DFT results

| crystal | space group | system | method | remark | result |
|---|---|---|---|---|---|
| WCo<sub>2</sub>Al | #123 | - | HSE06 | doubtful: it includes the strain energy of another functional's geometry | E<sub>f</sub> 0.00 eV per atom |
| CaZnGe | #187 | neutral vacancy on the Ca sublattice (site 1 of 2), 36-atom supercell, referenced to the pure elements | PET-OMat-S (machine-learned potential) | - | formation energy 2.68 eV |
| LaRuIn<sub>4</sub> | #51 | - | PBEsol | - | Debye temperature (elastic) 254.3 K |
| FeMo<sub>3</sub>B<sub>4</sub> | #6 | - | HSE06 | - | electronic DOS in a window of about ±0.4 eV centered on the Fermi energy 0.300 states/eV per atom; spin polarization ratio near the Fermi energy -8.15 %; largest local spin magnetic moment μ<sub>spin</sub> 3.054 μB |